Calculated properties

Task: estimate the ωB97X-D3(BJ) result for the encounter complex for gas-phase conversion of PtH₃F₃ and BH₃ into PtH₄F₂ and BH₂F by ligand exchange (spin triplet).
Answer: overall charge on the first reactant's atoms by Hirshfeld (stockholder) partitioning -0.18 e and fragment spin population of reactant 1 1.10